compound; space group; method; remark; highest zone-center phonon [cm-1]
Pb2GeMgTe4; Cmmm; PET-OMat-S (machine-learned potential); without LO-TO splitting; 151
Rh-Mn compound Rh5Mn; P-3m1; SevenNet-l3i5 (machine-learned potential); without LO-TO splitting; 316